DFT results

HSE06 run on orthorhombic Hf0.5Zr0.5O2(100) on amorphous SiO2, Hf atom (bonded to 7 O at 2.03 to 2.49 Å and 1 Cl at 2.52 Å; bonded to the added Cl; 0.7 Å into the orthorhombic Hf0.5Zr0.5O2 from the interface) at an O vacancy with added Cl (charge 0; spin moment 1 μB; 0.6 Å into the orthorhombic Hf0.5Zr0.5O2 from the interface) in a stack (remark: one small model of the interface; the alloy is an ordered stand-in) finished: IAO atomic charge of hafnium in the electronic ground state = 1.57 e